First-principles data

Calculations on Sc4NiIr2 (R-3m) with DFT-r2SCAN yield an elastic constant (C11) of 192 GPa, an elastic constant (C12) of 92.2 GPa, an elastic constant (C13) of 97.7 GPa, an elastic constant (C33) of 175 GPa, an elastic constant (C44) of 61.1 GPa and an elastic constant (C14) of 15.3 GPa.
Calculations on NaFe3(SO4)2(OH)6 (C2) with DFT-HSE06 yield a calculated band gap of 3.6 eV.
With DFT-r2SCAN, we obtain for BaYF5 (P-1) an energy above hull of 38 meV/atom, a cohesive energy of 5.86 eV/atom and a density of 5.17 g/cm³.
Calculations on Y2CuB4O10 (P2_1/c, No. 14) with r2SCAN+U yield an energy above hull of 2 meV/atom and a density of 4.78 g/cm³.
Calculations on V2Mn12P7 (P-6, No. 174) with DFT-r2SCAN yield a states at the Fermi level of 0.33 per eV per atom.
With DFT-HSE06, we obtain for Ca2CeThAs4 (P2/m, No. 10) a calculated band gap of 0.9 eV.
With DFT-r2SCAN, we obtain for LaHfGe3 (P6_3/mmc, No. 194) a colour CIELAB (L*) of 77, a colour CIELAB (a*) of 0.00, a colour CIELAB (b*) of 1 and a colour CIELAB (C*) of 1.
With r2SCAN+rVV10, we obtain for La6CoI10 (P-1, No. 2) a nearest neighbours (La–Co) of 2.64 Å and a nearest neighbours (La–I) of 3.16 Å.
Calculations on ScMgRh2 (Fm-3m, No. 225) with DFT-r2SCAN yield a reflectance (450 nm) of 45 %, a reflectance (550 nm) of 52 %, a reflectance (633 nm) of 52 % and a reflectance (650 nm) of 57 %.
Calculations on K3Ir(CN)6 (Pbcn, No. 60) with DFT-r2SCAN yield a hole mass (along a) of 5.0 m_e, a hole mass (along b) of 7.5 m_e and a hole mass (along c) of 46 m_e.
With r2SCAN shifted to the HSE06 gap, we obtain for SrNb2V2O11 (Cm, No. 8) a refractive index at 589 nm (nearly perpendicular to the ab plane) of 2.17, a refractive index at 589 nm (along b) of 2.19 and a refractive index at 589 nm (at 6° from a) of 2.19.
Calculations on Pd3Sb2Se2 (C2/m, No. 12) with DFT-r2SCAN yield a mean Bader charge (Pd) of -0.13 e, a mean Bader charge (Sb) of 0.50 e and a mean Bader charge (Se) of -0.30 e.